Calculated properties

Formula & Symmetry & Case & Method & Remark & Result \\
\hline
cubic MgSe₄Zn₃ & P4̄3m & point defect Er_Zn, chemically ordered alloy & DD-RSH-CAM + a hydrogenic model with r²SCAN's band mass & this method missed its lab check; 4f levels left out & donor level (0/+) above Ev 3.34 eV; donor level (0/+) below Ec 0.03 eV \\
beta-silicon nitride & - & C_Si–V_N complex, N site type: 3 × Si at mean 1.74 Å, spin polarization 1 μB at q = -2 and 0 μB at q = -3, metastable minimum used for q = -3 & DD-r²SCAN & the same atoms are lower as another defect & triple acceptor level (3-/2-) above Ev 6.39 eV; triple acceptor level (3-/2-) below Ec 0.56 eV \\
low quartz (silicon dioxide) & - & S_O–Zr_Si complex, total magnetic moment 1 μB for q = +3 and 0 μB for q = +2, metastable configuration at q = +3 & HSE06 & it has rearranged away from the named sites; an unsure charge correction & triple donor level (2+/3+) above Ev 0.05 eV; triple donor level (2+/3+) below Ec 7.77 eV \\
α-aluminium oxide & R3̄c & point defect Na_Al, total magnetic moment 1 μB for q = -1 and 0 μB for q = -2 & DD-r²SCAN & - & double acceptor level (2-/-) above Ev 2.53 eV; double acceptor level (2-/-) below Ec 7.62 eV \\
zinc(II) oxide & - & point defect As_O, total magnetic moment 1 μB for q = +4 and 0 μB for q = +3 & DD-r²SCAN & it has rearranged away from the named sites; one charge is never the lowest (negative U); the same atoms are lower as another defect; an unsure charge correction & transition level (3+/4+) above Ev 0.92 eV; transition level (3+/4+) below Ec 2.43 eV \\
tetragonal zirconium orthosilicate & I4₁/amd & point defect Ptᵢ & r²SCAN with HSE06 band edges & a lower state may be missing; spin-orbit coupling matters here, and is left out; less sure for a partly filled d or f shell; a charge may not be stable; the host's gap may be too narrow & double donor level (+/2+) above Ev 2.86 eV; double donor level (+/2+) below Ec 3.59 eV; donor level (0/+) above Ev 2.92 eV; donor level (0/+) below Ec 3.53 eV \\
gallium antimonide & - & point defect Pd_Ga & HSE06 & an unsure finite-size correction; spin-orbit coupling matters here, and is left out; may be too deep; less sure for a partly filled d or f shell & acceptor level (-/0) above Ev 0.27 eV; acceptor level (-/0) below Ec 0.60 eV \\
4H-silicon carbide & - & As_Si–B_C complex, ground-state configuration in each charge state & r2SCAN & its two charges lie on unlike sites or axes; one charge would lose its carrier to a band; not checked against measurements & donor level (0/+) above Ev 0.00 eV; rate of change with pressure of ET − EV for the (+1/0) level 1 meV/GPa; pressure derivative of the (+1/0) level depth below the conduction-band minimum 1 meV/GPa \\
monoclinic zirconium oxide & - & point defect As_O, O site type: 3 × Zr at mean 2.09 Å, spin polarization 0 μB at q = +1 and 1 μB at q = 0, metastable minimum used for q = +1 & DD-r²SCAN & it has rearranged away from the named sites; one charge is never the lowest (negative U) & donor level (0/+) above Ev 3.99 eV; donor level (0/+) below Ec 2.02 eV \\
HZO & P1̄ & point defect Ag_Zr, chemically ordered alloy & r²SCAN with HSE06 band edges & less sure for a partly filled d or f shell; the host's gap may be too narrow & transition level (-/+) above Ev 1.17 eV; transition level (-/+) below Ec 4.21 eV; double acceptor level (2-/-) above Ev 2.24 eV; double acceptor level (2-/-) below Ec 3.14 eV; triple acceptor level (3-/2-) above Ev 3.02 eV; triple acceptor level (3-/2-) below Ec 2.36 eV \\
zinc-blende boron phosphide & F4̄3m & point defect Pt_B & r²SCAN with HSE06 band edges & spin-orbit coupling matters here, and is left out; less sure for a partly filled d or f shell; a charge may not be stable & double donor level (+/2+) above Ev 0.16 eV; double donor level (+/2+) below Ec 1.80 eV \\
galena (lead sulphide) & - & point defect Ruᵢ & HSE06 & a lower state may be missing; spin-orbit coupling matters here, and is left out; less sure for a partly filled d or f shell; this method missed its lab check & transition level (0/2+) above Ev 0.46 eV; transition level (0/2+) below Ec 0.34 eV \\
monoclinic hafnium dioxide & - & Nb_Hf–Nᵢ complex, ground-state configuration in each charge state & DD-r²SCAN & not checked against measurements & transition level (0/2+) above Ev 2.62 eV; rate of change with pressure of ET − EV for the (+2/0) level 19 meV/GPa; pressure derivative of the (+2/0) level depth below the conduction-band minimum -11 meV/GPa \\
zinc-blende CdTe & F-43m & Ir on Cd's site & DD-RSH-CAM & spin-orbit coupling matters here, and is left out; less sure for a partly filled d or f shell & acceptor level (-/0) above Ev 1.68 eV; acceptor level (-/0) below Ec 0.28 eV \\
cubic CdMg₃Te₄ & P4̄3m & point defect Cu_Cd, chemically ordered alloy & HSE06 & spin-orbit coupling matters here, and is left out; less sure for a partly filled d or f shell; a charge may not be stable; the host's gap may be too narrow; this method missed its lab check & donor level (0/+) above Ev 0.01 eV; donor level (0/+) below Ec 2.74 eV \\
cubic Al₃As₄In & P4̄3m & point defect O_As, chemically ordered alloy & G₀W₀@r²SCAN + r²SCAN relaxation energies & not converged with the cell's size; not checked against measurements & transition level (-/+) above Ev 1.14 eV \\
isolated Rh atom dissolved in compacted a-SiO₂ & - & cell average, taking the minimum-energy configuration from each cell & HSE06 on r²SCAN geometries & not checked against measurements; the glass is a bond-switching model; inside a band & triple donor level (2+/3+) above Ev -0.14 eV \\
wurtzite GaN & P63mc & As on N's site next to P on N's site, in its lowest form at each charge & DD-r²SCAN & not checked against measurements & donor level (0/+) above Ev 1.34 eV; rate of change with pressure of ET − EV for the (+1/0) level 7 meV/GPa; pressure derivative of the (+1/0) level depth below the conduction-band minimum 31 meV/GPa \\
stibnite antimony(III) sulfide & Pnma & point defect Ba_Sb, substitutional on Wyckoff letter c (multiplicity 4), sulfur coordination number 6, mean neighbour distance 2.84 Å & DD-RSH-CAM & this method missed its lab check & transition level (-/+) above Ev 0.48 eV; transition level (-/+) below Ec 1.33 eV \\
diamond cubic Si & Fd-3m & Au on Si's site next to interstitial C, net spin 0 μB at charge -1 and 1 μB at charge -2 & HISS & the same atoms are lower as another defect; the spin is unsure; may be a broken-symmetry spin state; this method missed its lab check & double acceptor level (2-/-) above Ev 1.25 eV; double acceptor level (2-/-) below Ec 0.17 eV \\
germanium & - & C_Ge–P_Ge complex, total magnetic moment 0 μB for q = +1 and 1 μB for q = 0 & HSE06 & the pair isn't bound at some charges & donor level (0/+) above Ev 0.45 eV; donor level (0/+) below Ec 0.34 eV \\
aluminum nitride & - & point defect Cr_Al, total magnetic moment 1 μB for q = +2 and 2 μB for q = +1 & HSE06 & - & double donor level (+/2+) above Ev 0.14 eV; double donor level (+/2+) below Ec 5.45 eV \\
an adatom of Si on free-standing monolayer 1T-SnS2 & - & - & rev-vdW-DF2 & the adatom has sunk in, nearly as a split interstitial; the same atoms are lower as another defect; such values missed their lab check & double acceptor level (2-/-) above Ev 2.20 eV; double acceptor level (2-/-) below Ec -0.71 eV; (-1/-2) transition level referenced to vacuum -4.75 eV \\
Si_S in free-standing monolayer GaS & - & - & HSE06 & such values missed their lab check & donor level (0/+) above Ev 0.28 eV; donor level (0/+) below Ec 2.96 eV; (+1/0) transition level referenced to vacuum -6.50 eV; acceptor level (-/0) above Ev 2.23 eV; acceptor level (-/0) below Ec 1.00 eV; (0/-1) transition level referenced to vacuum -4.54 eV \\
orthorhombic silicon carbodiimide nitride & Aea2 & point defect Pt_Si & G₀W₀@r²SCAN + r²SCAN relaxation energies & spin-orbit coupling matters here, and is left out; less sure for a partly filled d or f shell; an unsure finite-size correction; the carriers may be the host's own; a charge may not be stable; the host's gap may be too narrow; not converged with the cell's size; not checked against measurements & transition level (4-/3-) above Ev 6.02 eV \\
MgAl2O4 spinel & Fd-3m & Ta on Al's site & HSE06 & spin-orbit coupling matters here, and is left out; less sure for a partly filled d or f shell; the host's gap may be too narrow & double donor level (+/2+) above Ev 4.12 eV; double donor level (+/2+) below Ec 3.06 eV; donor level (0/+) above Ev 5.20 eV; donor level (0/+) below Ec 1.98 eV; acceptor level (-/0) above Ev 6.18 eV; acceptor level (-/0) below Ec 1.00 eV \\
cassiterite (stannic oxide) & - & point defect As_O & DD-RSH-CAM & the host's gap may be too wide; this method missed its lab check & transition level (3+/5+) above Ev 2.89 eV \\
gallium(III) phosphide & - & point defect Ce_Ga & G₀W₀@r²SCAN + r²SCAN relaxation energies & less sure for a partly filled d or f shell; a doubtful quasiparticle; not converged with the cell's size; not checked against measurements & donor level (0/+) above Ev 0.64 eV \\
extra Y atom in FSG dielectric (SiOF) (7% F) & - & cell average, taking the minimum-energy configuration from each cell & r²SCAN+rVV10 on r²SCAN geometries & not checked against measurements; the glass is a bond-switching model & transition level (+/3+) above Ev 2.16 eV \\
bromellite (beryllia) & - & point defect Sc_Be & r²SCAN with HSE06 band edges & less sure for a partly filled d or f shell; a charge may not be stable; the host's gap may be too narrow; this method missed its lab check & double acceptor level (2-/-) above Ev 8.80 eV; double acceptor level (2-/-) below Ec 0.76 eV \\
an extra Co atom in amorphous ZrO2 & - & mean over cells' lowest sites & PBEsol on r²SCAN geometries & not checked against measurements; a learned potential made the glass & triple donor level (2+/3+) above Ev 1.11 eV; double donor level (+/2+) above Ev 2.26 eV \\
paired Nb_W and C_S substitutionals at adjacent sites in free-standing monolayer 2H-WS₂ & - & - & HSE06 & such values missed their lab check & donor level (0/+) above Ev -0.08 eV; donor level (0/+) below Ec 2.45 eV; (+1/0) transition level referenced to vacuum -6.20 eV; acceptor level (-/0) above Ev 0.82 eV; acceptor level (-/0) below Ec 1.54 eV; (0/-1) transition level referenced to vacuum -5.29 eV \\